Computed values

SCAN predicts that AgHBrI (Pm, #6) (remark: doubtful: it includes the strain energy of another functional's geometry) has a formation energy of -0.3 eV per atom. PBEsol on HSE06 bands with spin–orbit coupling predicts that ordered Mg0.5Zn0.5S (R3m, #160) (remark: doubtful) has a hole mobility at 300 K (in the basal plane) of 26.98 cm²/(V s), a hole mobility at 300 K (along c) of 8.803 cm²/(V s), a hole mobility at 300 K (in the strained plane, on average) of 26.98 cm²/(V s) and a hole mobility at 300 K (normal to the strained plane) of 8.803 cm²/(V s). DFT (LDA) gives CsKScBiTe4 (P2/m, #10) a volume of 34 Å³ per atom. DFT (PBEsol) predicts that Ba4PI2Br3 (Cm, #8) has a shear modulus (Hill average) of 8.65 GPa, a Young's modulus (Hill average) of 22.05 GPa, a highest zone-centre vibration of the computed cell of 196.1 cm⁻¹, a Poisson's ratio (Hill average) of 0.274, a longitudinal speed of sound in a polycrystal of 2.530 km/s and a transverse speed of sound in a polycrystal of 1.411 km/s. PET-MAD-S 1.6 (machine-learned potential) gives SrCaNCl (P63mc, #186) a volume of 21 Å³ per atom. hybrid DFT (HSE06) predicts that B3PAsSb (P3m1) (at 8 GPa) has a volume of 14 Å³ per atom. hybrid DFT (HSE06) gives SrMg2As2 (P-3m1, #164) (same cell size and shape as SrMg2P2) a computed band gap of 1.9 eV. MACE-MPA-0+D3(BJ) (machine-learned potential) predicts that ScInAl2N4 (P2/m) has a lowest optical phonon at the zone centre (negative if imaginary) of 137.9 cm⁻¹.